Calculated properties

According to r2SCAN+rVV10, AgAuInAlTe4 (I-4, tetragonal) has a heat of formation of -0.31 eV per atom.
According to r2SCAN+rVV10, ThBi2 (P4/nmm) has a heat of formation of -0.69 eV per atom.
At the r²SCAN level, Gd6BeI12 (R-3, rhombohedral) shows a heat of formation of -1.37 eV per atom.
At the r²SCAN level, rocksalt CsI shows a heat of formation of -1.77 eV per atom. In experiments on CsI (Pm-3m), the formation enthalpy is -83.91 kcal/mol, or -1.819 eV/atom (298 K).
According to r²SCAN, Ta3WOs (I4mm) has a heat of formation of -0.31 eV per atom.
At the r2SCAN+U level, delafossite CuCoO2 (treated as non-magnetic) shows a heat of formation of -1.05 eV per atom.
At the r²SCAN level, NaSrBr3 (R3c, rhombohedral) shows a heat of formation of -2.15 eV per atom.
At the r2SCAN+rVV10 level, MgInAlS4 (Imma, orthorhombic) shows a heat of formation of -1.21 eV per atom.
According to r²SCAN, Sm4Ti3O12 (R-3, rhombohedral) has a heat of formation of -3.62 eV per atom.
According to r2SCAN0, K2Hf3O6(O2) (P2_1/m, monoclinic) has a heat of formation of -3.03 eV per atom.
According to r2SCAN+D4, GaSiSe (R-3m, rhombohedral) has a heat of formation of -0.45 eV per atom.
At the r²SCAN level, PbTa2O6 (P4/mmm, tetragonal) shows a heat of formation of -2.73 eV per atom.
At the r2SCAN+rVV10 level, WTeSe (P-3m1, trigonal) shows a heat of formation of -0.32 eV per atom.
At the r²SCAN level, Cu2In3Sn (P-4m2, tetragonal) shows a heat of formation of -0.05 eV per atom.
According to r2SCAN+rVV10, Rb12Ag3O5 (P321, trigonal) has a heat of formation of -0.78 eV per atom.
At the r²SCAN level, Hf3Si (Pm-3n) shows a heat of formation of -0.24 eV per atom.
At the r²SCAN level, Y2RuB6 (Pbam) shows a heat of formation of -0.73 eV per atom.
At the r²SCAN level, Zr3Nb2Ir3 (P6_3/mcm, hexagonal) shows a heat of formation of -0.76 eV per atom.
At the r²SCAN level, CdAl2O4 (R-3, rhombohedral) shows a heat of formation of -2.71 eV per atom. When CdAl2O4 (phase not stated) is measured, the formation enthalpy is -458.8 kcal/mol (298 K).
At the r²SCAN level, Ba2TaNbO6 (Fm-3m, cubic) shows a heat of formation of -3.14 eV per atom.
At the GGA-PBEsol level, Li13Mg3Pd5Ge5Te3 (R3m, rhombohedral) shows a heat of formation of -0.67 eV per atom.
According to r²SCAN, ZnScSe (P4/nmm, tetragonal) has a heat of formation of -1.05 eV per atom.
According to r²SCAN, BeB2CN4 (I-4, tetragonal) has a heat of formation of -0.85 eV per atom.
According to r2SCAN+rVV10, Ti3Sn (Pm-3m, cubic) has a heat of formation of -0.32 eV per atom.
According to r²SCAN, La5Ni2Al3 (Cmcm, orthorhombic) has a heat of formation of -0.42 eV per atom.
According to GGA-PBEsol, Au3Cd2In (P-3m1, trigonal) has a heat of formation of -0.17 eV per atom.
According to r²SCAN, KBiO2 (C2/c, monoclinic) has a heat of formation of -1.50 eV per atom.
According to r2SCAN+rVV10, ZrTeS (P21/m) has a heat of formation of -1.41 eV per atom.
At the r²SCAN level, Tb2Fe3Al (P6_3/mmc, hexagonal) shows a heat of formation of -0.14 eV per atom.
At the r2SCAN+rVV10 level, ZnIn2S4 (R3m, rhombohedral) shows a heat of formation of -0.76 eV per atom.
At the rev-vdW-DF2 level, CF4 phase II shows a heat of formation of -1.90 eV per atom.
At the r²SCAN level, CaPd3Ti4O12 (I23, cubic) shows a heat of formation of -2.46 eV per atom.